DFT (r2SCAN) gives a random alloy of SrZnAsₓSb₁₋ₓF (x = 0.5) (P4/nmm, #129) a ⟨dNN(Zn–As)⟩ of 2.57 Å and a ⟨dNN(Zn–Sb)⟩ of 2.72 Å. r2SCAN+rVV10 gives a random alloy of PtₓNb₁₋ₓSe₂ (x = 0.857) (P-3m1, #164) a ⟨dNN(Pt–Se)⟩ of 2.52 Å and a ⟨dNN(Nb–Se)⟩ of 2.63 Å. r2SCAN+rVV10 predicts that a random alloy of AgGaTeS (I-42d, #122) has a ⟨dNN(Ag–Te)⟩ of 2.78 Å, a ⟨dNN(Ag–S)⟩ of 2.56 Å, a ⟨dNN(Ga–Te)⟩ of 2.60 Å and a ⟨dNN(Ga–S)⟩ of 2.32 Å. DFT (r2SCAN) gives a random alloy of ScₓY₁₋ₓAl₃ (x = 0.5) (Pm-3m, #221) a ⟨dNN(Sc–Al)⟩ of 2.92 Å and a ⟨dNN(Y–Al)⟩ of 2.98 Å. DFT (r2SCAN) gives a random alloy of Zr0.5Hf0.5 (P63/mmc) an average NN distance d(Zr–Zr) of 3.20 Å, a ⟨dNN(Zr–Hf)⟩ of 3.19 Å and an average NN distance d(Hf–Hf) of 3.18 Å. r2SCAN+rVV10 predicts that a random alloy of GaTe₁₋ₓSₓ (x = 0.75) (P6₃/mmc, #194) has a ⟨dNN(Ga–Te)⟩ of 2.62 Å and a ⟨dNN(Ga–S)⟩ of 2.35 Å. DFT (r2SCAN) gives a random alloy of Hf0.75Ti2.25Ni20B6 (Fm-3m) a ⟨dNN(Hf–Ni)⟩ of 2.53 Å, a ⟨dNN(Hf–B)⟩ of 2.80 Å, a ⟨dNN(Ti–Ni)⟩ of 2.48 Å and a ⟨dNN(Ti–B)⟩ of 2.80 Å. r2SCAN+rVV10 gives a random alloy of PbₓZn₁₋ₓSe (x = 0.933) (Fm-3m, #225) a ⟨dNN(Pb–Se)⟩ of 3.08 Å and a ⟨dNN(Zn–Se)⟩ of 2.94 Å. DFT (r2SCAN) gives a random alloy of Zn0.5Mg0.5Al2O4 (Fd-3m) a ⟨dNN(Zn–O)⟩ of 1.95 Å and a ⟨dNN(Mg–O)⟩ of 1.94 Å. DFT (r2SCAN) gives a random alloy of SnₓHf₁₋ₓO₂ (x = 0.738) (P4₂/mnm, #136) a ⟨dNN(Sn–O)⟩ of 2.07 Å and a ⟨dNN(Hf–O)⟩ of 2.08 Å. DFT (r2SCAN) predicts that a random alloy of YMgZn₁₋ₓAlₓ (x = 0.524) (P-62m, #189) has a ⟨dNN(Y–Zn)⟩ of 3.12 Å, a ⟨dNN(Y–Al)⟩ of 3.14 Å, a ⟨dNN(Mg–Zn)⟩ of 2.83 Å and a ⟨dNN(Mg–Al)⟩ of 2.87 Å. r2SCAN+rVV10 gives a random alloy of PbₓMg₁₋ₓS (x = 0.255) (Fm-3m, #225) a ⟨dNN(Pb–S)⟩ of 2.86 Å and a ⟨dNN(Mg–S)⟩ of 2.66 Å. DFT (r2SCAN) predicts that a random alloy of (GdₓLa₁₋ₓ)₂CuO₄ (x = 0.875) (I4/mmm, #139) has a ⟨dNN(Gd–O)⟩ of 2.28 Å and a ⟨dNN(La–O)⟩ of 2.36 Å. r2SCAN+rVV10 predicts that a random alloy of HgₓCd₁₋ₓTe (x = 0.114) (F-43m, #216) has a ⟨dNN(Hg–Te)⟩ of 2.83 Å and a ⟨dNN(Cd–Te)⟩ of 2.82 Å. r2SCAN+rVV10 gives a random alloy of In0.25Ga0.75Se (P63/mmc) an average NN distance d(In–In) of 2.73 Å, a ⟨dNN(In–Ga)⟩ of 2.60 Å, a ⟨dNN(In–Se)⟩ of 2.63 Å, an average NN distance d(Ga–Ga) of 2.45 Å and a ⟨dNN(Ga–Se)⟩ of 2.46 Å. r2SCAN+rVV10 gives a random alloy of CdₓZn₁₋ₓSe (x = 0.886) (P6₃mc, #186) a ⟨dNN(Cd–Se)⟩ of 2.64 Å and a ⟨dNN(Zn–Se)⟩ of 2.47 Å. r2SCAN+rVV10 predicts that a random alloy of CuₓAg₁₋ₓInTe₂ (x = 0.65) (I-42d, #122) has a ⟨dNN(Cu–Te)⟩ of 2.58 Å and a ⟨dNN(Ag–Te)⟩ of 2.75 Å. r2SCAN+U gives a random alloy of YTiₓFe₁₋ₓO₃ (x = 0.5) (Pnma, #62) a ⟨dNN(Ti–O)⟩ of 1.98 Å and a ⟨dNN(Fe–O)⟩ of 2.12 Å. r2SCAN+rVV10 gives a random alloy of InₓLa₁₋ₓTe (x = 0.233) (Fm-3m, #225) a ⟨dNN(In–Te)⟩ of 3.28 Å and a ⟨dNN(La–Te)⟩ of 3.25 Å. DFT (r2SCAN) gives a random alloy of (TiₓV₁₋ₓ)₂GeC (x = 0.25) (P6₃/mmc, #194) a ⟨dNN(Ti–C)⟩ of 2.10 Å and a ⟨dNN(V–C)⟩ of 2.04 Å. DFT (r2SCAN) predicts that a random alloy of Cu₁.₅Ag₁.₅AsS₄ (Pmn2₁, #31) has a ⟨dNN(Cu–S)⟩ of 2.31 Å and a ⟨dNN(Ag–S)⟩ of 2.53 Å. r2SCAN+rVV10 predicts that a random alloy of ZrₓTi₁₋ₓTe₂ (x = 0.238) (P-3m1, #164) has a ⟨dNN(Zr–Te)⟩ of 2.87 Å and a ⟨dNN(Ti–Te)⟩ of 2.78 Å. DFT (r2SCAN) gives a random alloy of TiSi₁₋ₓBₓ (x = 0.5) (Pnma, #62) an average NN distance d(Si–Si) of 2.29 Å, a ⟨dNN(Si–B)⟩ of 2.09 Å and an average NN distance d(B–B) of 1.84 Å. DFT (r2SCAN) gives a random alloy of Co₂Mn₀.₂₅Ta₀.₇₅Al (Fm-3m, #225) a ⟨dNN(Co–Mn)⟩ of 2.54 Å and a ⟨dNN(Co–Ta)⟩ of 2.54 Å.